DFT results

| Formula | Symmetry | Case | Method | Remark | Mean electron mass [electron masses] |
|---|---|---|---|---|---|
| Ca3N4SrZn2 | #38 | - | DFT-r2SCAN | - | 1.27 |
| InGa3Al2As6 | C2 | +3.6% shear strain between [001] and [010] | DFT-PBE | - | 0.04 |
| S4SnZr | - | isolated sheet | DFT-PBEsol | doubtful: the gap is so narrow that the bands may be inverted | 0.38 |
| 2H-WS2 | P63/mmc | - | r2SCAN+rVV10 | - | 0.54 |
| O4SiTi | #82 | +1% biaxial strain in the (110) plane | DFT-PBE | doubtful: differences from other cells or methods may come from unequal k-meshes, smearings or other settings | 4.12 |
| Hf2O8TiV | #8 | -0.75% uniaxial strain along [001] | DFT-r2SCAN | doubtful | 3.82 |
| chalcopyrite AgAlTe2 | - | - | SCAN | - | 0.12 |
| LaLiO6Ti2 | #121 | - | DFT-r2SCAN | doubtful | 0.77 |